transition-state theory on r2SCAN+rVV10 (no better than guessing on published processes) gives the initial uptake of tetrakis(dimethylamido)hafnium after the inhibitor (dimethylamino)trimethylsilane (100 Pa; a layer with a one-molecule gap in each cell wherever it stays) on bare W(110) versus amorphous Ta2O5 with 4.7 OH per nm² (precursor at 10 Pa) (remark: this method missed its lab check on sticking probabilities; first steps on ideal surfaces, not a film's selectivity; one patch of a glass that a learned potential made; the slab has a lower form; this approach missed its lab check on selectivity; uptake on W(110) may be too high) a log10 of the ratio of the uptake rate on W(110) to that on Ta<sub>2</sub>O<sub>5</sub> at 150 °C of 6.7.